Calculated properties

At the transition-state theory on rev-vdW-DF2//r2SCAN+rVV10 level, the reaction SiMe2(tBu)(NMe2) → C8H20NSi* + H* (by C-H scission; SiMe2(tBu)(NMe2) = (tert-butyl)(dimethylamino)dimethylsilane) on bare Cu(111) (0.88 nm² cell, gas at 10 Pa) (remark: this method missed its lab check on sticking probabilities) shows a Arrhenius activation energy of the reaction from the adsorbed state (250 °C) of 0.82 eV, a log10 of the rate constant of the reaction from the adsorbed state in s⁻¹ (250 °C) of 3.8, a log10 of the reverse rate constant in s⁻¹ (250 °C) of 11.9 and a log10 of the reaction probability per collision (250 °C) of -7.5.
At the transition-state theory on optB88-vdW//r2SCAN+rVV10 level, the reaction RuO4 → RuO3* + O* at a full inhibitor layer of butanal (bound by butanal → C4H7O* + ½ H2; 3.8 per nm²) on bare Ru(0001) (1.57 nm² cell, gas at 10 Pa) (remark: not checked against measurements; from a constrained structure, not a true saddle; the adsorbed precursor is ionized, so this holds only at about one per cell; the inhibitors move aside, over an unknown barrier; the rate leaves out the wait in a deeper state, so may be far too fast; the top may be a constrained point on the way into the layer; with estimated vibrations) shows a Arrhenius activation energy of the reaction from the adsorbed state (250 °C) of 0.66 eV and a log10 of the rate constant of the reaction from the adsorbed state in s⁻¹ (250 °C) of 5.7.